Computed values

crystal	symmetry	theory	volume [Å³ per atom]
Rb₂MgSiS₄	C2	r2SCAN+rVV10	28.0